According to RPBE on r²SCAN geometries, one impact of a neutral 5 eV Cl atom on a-SiO<sub>2</sub> with 1.4 free OH/nm² (incident along the normal, aimed at a point 0.1 Å from the highest Si atom, on a line that passes 1.28 Å from O at the top and 1.96 Å from H 0.1 Å above the top, slab at 0 K, at the moment of the greatest force on the projectile) (remark: not checked against measurements; one trajectory, not a mean; a learned potential made the glass) has a potential energy (relative to the slab at rest and the projectile far away) of 2.88 eV.

At the r²SCAN+rVV10 on r²SCAN geometries level, one impact of a neutral 25 eV H atom on p(2×2)-reconstructed clean Si(100) with buckled dimers (incident along the normal, on a line that passes 1.79 Å from Si at the top and 0.84 Å from Si 1.4 Å below the top, slab at 0 K, at the moment of the greatest force on the projectile) (remark: not checked against measurements; the pseudopotentials make the closest collision's repulsion too low; one trajectory, not a mean) shows a potential energy (relative to the slab at rest and the projectile far away) of 20.58 eV.

At the r²SCAN+rVV10 on r²SCAN geometries level, one impact of a neutral 25 eV Ar atom on hydroxylated monoclinic HfO2(-111), with 2.3 terminal OH and 2.3 bridging OH per nm², after adding 3.1 HF per nm² (incident along the normal, on a line that passes 0.31 Å from Hf 2.1 Å below the top and 1.68 Å from O 1.6 Å below the top, slab at 0 K, at the moment of the greatest force on the projectile) (remark: not checked against measurements; one trajectory, not a mean) shows a potential energy (relative to the slab at rest and the projectile far away) of 20.61 eV.

At the RPBE on r²SCAN geometries level, one impact of a neutral 25 eV Ar atom on H-covered Si<sub>0.5</sub>Ge<sub>0.5</sub>(100)(2×1) (two H per dimer, one on each atom) (incident along the normal, aimed at a point 0.1 Å from the highest Si atom, on a line that passes 0.50 Å from H 1.4 Å above the top and 0.10 Å from Si at the top, slab at 0 K, at the moment of the greatest force on the projectile) (remark: not checked against measurements; one trajectory, not a mean) shows a potential energy (relative to the slab at rest and the projectile far away) of 11.89 eV.

According to r2SCAN, one impact of a neutral 15 eV Ar atom on bare TiN(100) surface (incident along the normal, aimed at a point 0.1 Å from the highest atom, which is N, on a line that passes 0.10 Å from N at the top and 0.10 Å from Ti 2.2 Å below the top, slab at 0 K, at the moment of the greatest force on the projectile) (remark: not checked against measurements; one trajectory, not a mean) has a potential energy (relative to the slab at rest and the projectile far away) of 10.09 eV.

According to r²SCAN+rVV10 on r²SCAN geometries, one impact of a neutral 25 eV Ar atom on chlorine-terminated germanium (100) in the 2×1 reconstruction (one Cl at each end of every dimer) (incident along the normal, on a line that passes 0.90 Å from Cl 2.0 Å above the top and 0.65 Å from Ge at the top, slab at 0 K, at the moment of the greatest force on the projectile) (remark: not checked against measurements; one trajectory, not a mean) has a potential energy (relative to the slab at rest and the projectile far away) of 10.12 eV.

At the PBEsol on r²SCAN geometries level, one impact of a neutral 15 eV Ar atom on a-Si<sub>3</sub>N<sub>4</sub> with F and NH (rearranged structure) (incident along the normal, aimed at a point 0.1 Å from the middle of the widest gap between the top atoms, on a line that passes 0.24 Å from H 1.7 Å below the top and 0.37 Å from N 2.5 Å below the top, slab at 0 K, at the moment of the greatest force on the projectile) (remark: not checked against measurements; one trajectory, not a mean; a learned potential made the glass) shows a potential energy (relative to the slab at rest and the projectile far away) of 4.94 eV.

According to r2SCAN, one impact of a neutral 25 eV Ar atom on uncovered amorphous InGaZnO<sub>4</sub> surface (incident along the normal, aimed at a point 0.1 Å from the middle of the widest gap between the top atoms, on a line that passes 1.13 Å from O 1.8 Å below the top and 1.83 Å from Zn 2.4 Å below the top, slab at 0 K, at the moment of the greatest force on the projectile) (remark: not checked against measurements; one trajectory, not a mean; a learned potential made the glass) has a potential energy (relative to the slab at rest and the projectile far away) of 13.78 eV.

According to r2SCAN, one impact of a neutral 25 eV Xe atom on single free-standing layer of hexagonal BN (incident along the normal, aimed at a point 0.1 Å from the highest B atom, on a line that passes 0.10 Å from B at the top and 1.38 Å from N at the top, slab at 0 K, at the moment of the greatest force on the projectile) (remark: not checked against measurements; one trajectory, not a mean) has a potential energy (relative to the slab at rest and the projectile far away) of 8.48 eV.